DFT results

SrW$_4$O$_{12}$ (Im-3m) | GGA-PBEsol | mass per unit volume: 7.45 g cm⁻³ | energy above the lowest-energy combination of other phases: -12 meV atom⁻¹ | N(E$_F$): 0.16 per eV per atom